Computed values

Compound, Symmetry, Method, Mean bond length at the Cs site for 15-fold coordination [Å], Mean bond length at the Rb site for 15-fold coordination [Å]
CsRb3Ag2PAs, Pm, HSE06, 3.906, 3.904